Simulation summary

Mg6AgGa2 (space group C2/m)
functional: r2SCAN
450 nm reflectance: 84 %
550 nm reflectance: 82 %
633 nm reflectance: 80 %
650 nm reflectance: 80 %

Ag2CuF6 (space group P21/c, no. 14)
functional: r2SCAN
magnetic moment: 0.33 μB/atom

MgAg7Zn5 (space group Imm2, no. 44)
functional: r2SCAN
number of electrons in occupied 4d states per Ag atom: 9.9
normalized first moment of the occupied Ag 4d projected density of states about EF: -5.09 eV
number of electrons in occupied 3d states per Zn atom: 10
normalized first moment of the occupied Zn 3d projected density of states about EF: -7.78 eV

Li2MnNpO6 (space group P1)
functional: r²SCAN+U
opposite-spin valence band edge below the VBM: 0.49 eV
onset of opposite-spin states above the bottom of the conduction band: 0.09 eV

Li2BaMg2Ge2 (space group R-3m, no. 166)
functional: r2SCAN
stiffness coefficient c11: 94.0 GPa
stiffness coefficient c12: 17.4 GPa
stiffness coefficient c13: 11.4 GPa
stiffness coefficient c33: 95.8 GPa
stiffness coefficient c44: 26.0 GPa
stiffness coefficient c14: 4.5 GPa

CoPd4Au (space group Pmmm, no. 47)
functional: r2SCAN
bandgap calculated with spin–orbit coupling (SOC): 0.00 eV

Cs2RbSmF6 (space group P21/c, no. 14)
functional: r2SCAN
E(VB) − E(VB−1): 0.00 eV

CsAuPSe2S (space group C2/m, no. 12)
functional: r²SCAN+rVV10
average Cs Bader charge: 0.82 e
average Au Bader charge: -0.04 e
average P Bader charge: 0.86 e
average Se Bader charge: -0.35 e
average S Bader charge: -0.95 e

Ce4TiO4Te4 (space group C2/m, no. 12)
functional: r2SCAN
V/N: 23.5 Å^3/atom

La3Rh4Sb4 (space group Immm, no. 71)
functional: r2SCAN
nearest-neighbour bond length d(Rh–Sb): 2.56 Å
nearest-neighbour bond length d(La–Sb): 3.31 Å

iodosodalite (Na4Al3Si3O12I)
functional: r2SCAN
Vzz(Na): 0.68 ×10²¹ V/m²
asymmetry parameter of the electric field gradient at Na: 0.00
magnitude of CQ(Na): 1.71 MHz
highest Na NQR frequency: 0.854 MHz
Vzz(Al): -0.21 ×10²¹ V/m²
asymmetry parameter of the electric field gradient at Al: 0.00

LaCuSi (space group P63/mmc, no. 194)
functional: r2SCAN
interband ε2 at 3 eV: 12
interband ε2 at 5 eV: 9.3

Lu3CuO6 (space group P-1, no. 2)
functional: r2SCAN
stiffness coefficient c24: 1.9 GPa
stiffness coefficient c25: -8.6 GPa
stiffness coefficient c26: 8.8 GPa
stiffness coefficient c34: -11.7 GPa
stiffness coefficient c35: -27.5 GPa
stiffness coefficient c36: -2.5 GPa

CoFe(PO4)F (space group Cc, no. 9)
functional: r²SCAN+U shifted to the HSE06 gap
refractive index in the long-wavelength limit: 1.71
ε_inf: 2.93
index of refraction at 589 nm: 1.73
long-wavelength refractive-index anisotropy: 0.015
double refraction for 589 nm light: 0.016
Abbe coefficient: 51

Sc5PtAu2 (space group Pbam, no. 55)
functional: r2SCAN
number of electrons in occupied 3d states per Sc atom: 1.9
normalized first moment of the occupied Sc 3d projected density of states about EF: -1.94 eV
number of electrons in occupied 5d states per Pt atom: 8.9
normalized first moment of the occupied Pt 5d projected density of states about EF: -4.09 eV
number of electrons in occupied 5d states per Au atom: 9.5
normalized first moment of the occupied Au 5d projected density of states about EF: -5.22 eV

Mg3Ag2Ga3 (space group Cmcm)
functional: r2SCAN
unscreened Drude ħω_p: 5.50 eV
minimum unscreened ħω_p over polarizations: 5.12 eV
lowest plasmon energy: 12.21 eV
negative of the ratio of the real to the imaginary part of the permittivity at 633 nm: 0.51
solar absorptance αs (opaque): 26 %
luminous transmittance of a 10 nm thick film: 18 %

Ba2IBrF2 (space group P4mm, no. 99)
functional: r²SCAN+rVV10
number of electrons in occupied 5p states per Ba atom: 6.0
barycentre of the filled part of the Ba 5p band referenced to the valence band edge Ev: -10.90 eV
number of electrons in occupied 5p states per I atom: 5.7
barycentre of the filled part of the I 5p band referenced to the valence band edge Ev: -0.71 eV
number of electrons in occupied 4p states per Br atom: 5.8
barycentre of the filled part of the Br 4p band referenced to the valence band edge Ev: -1.03 eV

CsAgI2 (space group I4/mcm, no. 140)
functional: r²SCAN shifted to the HSE06 gap + SOC
refractive index in the long-wavelength limit: 2.01
ε_inf: 4.05
index of refraction at 589 nm: 2.08
long-wavelength refractive-index anisotropy: 0.094
double refraction for 589 nm light: 0.111
Abbe coefficient: 19

In4(P2S6)3 (space group P21/c)
functional: r²SCAN+rVV10
elastic shear modulus: 17.4 GPa
elastic modulus (E): 43.3 GPa
Poisson coefficient: 0.24
volumetric mass density: 3.23 g/cm3
modulus of hydrostatic compression: 23.8 GPa
universal anisotropy: 3.7
expt.: density = 3.24 g/cm³ (low-temperature monoclinic, single crystal)

SbO(AsO4) (space group P212121, no. 19)
functional: r2SCAN
bulk-to-shear modulus ratio: 1.47
speed of longitudinal sound waves: 5.27 km/s
transverse elastic wave velocity vt: 3.15 km/s
Debye velocity: 3.49 km/s
Debye temperature TD: 428 K
minimal lattice thermal conductivity (k_min): 1.1 W/(m K)

CeSnOS2 (space group P4/nmm, no. 129), 119Sn Mössbauer resonance
functional: r2SCAN
isomeric shift of Sn referred to CaSnO3 or SnO2: 3.01 mm/s

double hexagonal close-packed FeH
functional: r2SCAN
remark: elastically unstable
volumetric mass density: 6.90 g/cm3

SrMg2MoN4 (space group Pmn21, no. 31)
functional: r2SCAN
heat of formation: -1.02 eV per atom

Y2ScN3 (space group P-3m1)
functional: r2SCAN
compression modulus: 181 GPa